[HSE06 on r2SCAN geometries] InAlP2 in space group P-4m2 doped to 1.4×10²¹ cm⁻³ with O on the P sublattice (6.25% of sites), ordered alloy, neutral dopants in a periodic supercell, undoped r2SCAN lattice parameters, without SOC (remark: not checked against measurements): O share of the CB edge = 0.5 %, spin splitting at the bottom of the conduction band (E_minority − E_majority) = 0.038 eV